Calculated properties

With HSE06 on r2SCAN+rVV10 geometries, we obtain for anatase-phase TiO2 with 2 Sc substituted for Ti and 1 O atom removed in a cell of 8 formula units (stress-free, lowest-energy arrangement identified) (remark: the same calculation in r2SCAN+rVV10 missed its lab check; the anatase cell is probably only metastable; the anatase cell is partly reconstructed; these methods wrongly put other TiO2 phases below rutile) an energy relative to the rutile phase of -23.9 meV per formula unit.
With LDA, we obtain for TiO2 (anatase, 8 f.u.) with Ti partially replaced by 1 Ga and 1 Sb (stress-free, lowest-energy arrangement identified) (remark: the same calculation in r2SCAN+rVV10 missed its lab check; these methods wrongly put other TiO2 phases below rutile) an energy relative to the rutile phase of 37.4 meV per formula unit.